Simulation summary

crystal & system & method & remark & adsorption Gibbs free energy ΔG$_{ads}$(T, p) at T = 200 °C and p = 10 Pa, harmonic approximation [eV] & adsorption Gibbs free energy ΔG$_{ads}$(T, p) at T = 300 °C and p = 10 Pa, harmonic approximation [eV] & adsorption Gibbs free energy ΔG$_{ads}$(T, p) at T = 400 °C and p = 10 Pa, harmonic approximation [eV] \\
\hline
N2 adsorbed on Ru(0001) & - & rev-vdW-DF2 & this method missed its lab check on binding energies & 0.36 & 0.58 & 0.80 \\
AlH2Cp adsorbed on Al-terminated γ-TiAl(110) & - & rev-vdW-DF2 & this method missed its lab check on binding energies; a bond is so stretched that an adsorbate may be little more than its pieces; some starts fell apart, so it may be short-lived & -0.89 & -0.62 & -0.34 \\
cod adsorbed on Rh(211) & cod: 1,5-cyclooctadiene & rev-vdW-DF2 & this method missed its lab check on binding energies & -1.36 & -1.07 & -0.78 \\
MoO$_{2}$Cl$_{2}$ on Si-terminated hexagonal MoSi$_{2}$(10$\bar{1}$1) & - & r²SCAN+rVV10//rev-vdW-DF2 & the same calculation in rev-vdW-DF2 missed its lab check on binding energies & -2.36 & -2.08 & -1.79 \\
AlF$_{3}$ adsorbed on NiAl(110) exposing both Al and Ni atoms & - & r²SCAN+rVV10//rev-vdW-DF2 & the same calculation in rev-vdW-DF2 missed its lab check on binding energies & -0.92 & -0.67 & -0.42 \\
AlI$_{3}$ adsorbed on Al$_{3}$Sc(111) exposing both Al and Sc atoms & - & optB88-vdW//rev-vdW-DF2 & the same calculation in rev-vdW-DF2 missed its lab check on binding energies & -1.24 & -0.98 & -0.72 \\
TiF3 adsorbed on N/Ti-terminated TiN(100) & - & RPBE//rev-vdW-DF2 & the same calculation in rev-vdW-DF2 missed its lab check on binding energies & -0.09 & 0.19 & 0.46 \\
CH$_{3}$ on Ni(111) & - & RPBE//rev-vdW-DF2 & the same calculation in rev-vdW-DF2 missed its lab check on binding energies & -0.27 & -0.03 & 0.21 \\